Computed values

| Compound | Space group | Case | Theory | Remark | Result | experiment |
|---|---|---|---|---|---|---|
| Sn2PtSSe5 | - | 2D sheet, +4.5% equibiaxial in-plane strain | DFT-PBEsol | - | strain energy 40.25 meV/atom; avg. in-plane σ2D (tension > 0) 3.276 N/m | - |
| SrCaSn2O6 | P4/mmm, #123 | - | SevenNet-0 (machine-learned potential) | - | shear modulus (VRH average) 78.60 GPa; Hill-averaged Young's modulus 199.3 GPa; single-crystal elastic constant C11 271.9 GPa; single-crystal elastic constant C12 80.43 GPa; single-crystal elastic constant C13 77.04 GPa; single-crystal elastic constant C33 273.2 GPa | - |
| CdZnSSe | R3m, #160 | - | rev-vdW-DF2 | - | ΔEf -0.70 eV atom⁻¹ | - |
| PtPdNi2Si4 | Pm, #6 | +1.2% (100) biaxial strain | DFT-PBE | - | D(E) averaged from about 0.4 eV below to about 0.4 eV above EF 0.288 states/eV per atom | - |
| ScB5N6 | P-6m2, #187 | with the lattice vectors of AlB5N6 | r2SCAN+D3(BJ) | - | mean nearest-neighbor separation 1.521 Å; avg. NN distance at the Sc site (3 neighbors) 1.521 Å | - |
| rhombohedral BiFeO3 | R3c, #161 | +2.4% (0001) biaxial strain | DFT-PBEsol | doubtful | effective mass of electrons 3.20 m_0 | - |
| K4PbCSe | R3m, #160 | - | PBE+D3(BJ) | - | ΔEf 0.02 eV atom⁻¹ | - |
| YAl5N6 | C2/m | - | DFT-PBE | - | crystal density 4.427 g/cm^3; mean nearest-neighbor separation 2.008 Å; cell length a 13.07 Å; length of lattice vector b 3.008 Å; length of lattice vector c 6.042 Å; conventional unit cell angle β 103.5 degrees | - |
| Sr2RuNbO6 | P4/mmm, #123 | ε = +2% along [110], all other strain components zero | PW91 | - | magnetic moment per atom 0.13 Bohr magnetons per atom | - |
| TaNbAsP | Imm2, #44 | +1% (001) biaxial strain | DFT-PBE | - | cell length a 3.425 Å; length of lattice vector b 3.449 Å; length of lattice vector c 11.50 Å; crystal density 9.281 g/cm^3; mean nearest-neighbor separation 2.574 Å; shortest As–neighbor distance in the first coordination shell 2.629 Å | - |
| beta-Zn2P2O7 | C2/m, #12 | external pressure of 3 GPa | HSE06@PBE | - | calculated band gap 6.10 eV | - |
| PdZnP4 | Pc | - | PET-MAD-S 1.6 (machine-learned potential) | without LO-TO splitting | highest optical phonon frequency at Γ 473 cm⁻¹ | - |
| InGaSb2 | P3m1, #156 | uniaxial strain ε = -1.5% along [0001] | DFT-r2SCAN | - | calculated band gap 0.00 eV | unstrained Ga0.5In0.5Sb (alloy, F-43m): band gap 0.43 eV |
| NaYC2O6 | C2, #5 | - | HSE06@PBE | - | calculated band gap 6.81 eV | - |
| TiSO5 | Pnma, #62 | uniaxial strain ε = +2% along [010] | PBEsol0 | - | calculated smallest direct gap 4.371 eV | - |
| NbWCo4 | F-43m, #216 | uniaxial strain ε = -1.5% along [110] | DFT-PBEsol | - | atomic volume 11.8 Å³/atom | - |